Simulation summary

formula & system & functional & remark & reaction enthalpy at 298 K [eV] \\
\hline
TiI4/SiH2Cl2 process 5 TiI4 (gas) + 30 SiH2Cl2 (gas) -> Ti5Si3 (solid) + 20 SiCl3I (gas) + 16 H2 (gas) + 7 SiH4 (gas) & - & CCSD(T) with measured sublimation enthalpies and rev-vdW-DF2's formation energy of the solid & - & 1.27 \\
the reaction Ni(acac)2(g) + 3 N2H4(g) → Ni(s) + 6 HCN(g) + 4 CO(g) + 10 H2(g) & acac: acetylacetonate & ωB97M-V with measured sublimation enthalpies & this method missed its lab check & 9.20 \\
reaction NiCp2(g) + 3 Al(N(CH3)2)3(g) → NiAl3(s) + 9 CH3NCH2(g) + 5 C2H2(g) + 9/2 H2(g) & - & CCSD(T) with measured sublimation enthalpies and rev-vdW-DF2's formation energy of the solid & - & 19.59 \\
the reaction Mo(acac)3(g) + 5/4 CH3CH2OH(g) → Mo(s) + 7/2 CH3CCC(CH3)O(g) + 15/4 H2O(g) & acac: acetylacetonate & ωB97M-V with measured sublimation enthalpies & this method missed its lab check & 7.38 \\
reaction Co(acac)2(g) + 4 Zn(C2H5)2(g) → Co(s) + 4 Zn(g) + 2 CH3CCH(g) + 8 C2H4(g) + 4 CO(g) + 7 H2(g) & acac: acetylacetonate & ωB97M-V with measured sublimation enthalpies & this method missed its lab check & 15.48 \\
reaction Ir(EtCp)(chd)(g) + 7/2 N2H4(g) → Ir(s) + C6H6(g) + 7 HCN(g) + 9 H2(g) & chd: 1,3-cyclohexadiene & ωB97M-V with measured sublimation enthalpies & this method missed its lab check & 5.92 \\
the reaction Ti(CH3)2Cp2(g) + 4 SiH3Cl(g) → TiSi2(s) + 2 SiCl2(g) + 5 C2H4(g) + 2 CH4(g) & - & ωB97M(2) with measured sublimation enthalpies and rev-vdW-DF2's formation energy of the solid & the same calculation in ωB97M-V missed its lab check & 1.40 \\
reaction NiCp(NO)(g) + 2 SiH3CH3(g) → NiSi2(s) + CpH(g) + HCHO(g) + 3/2 H2(g) + CH3(g) + NH3(g) & - & CCSD(T) with measured sublimation enthalpies and rev-vdW-DF2's formation energy of the solid & - & -0.69 \\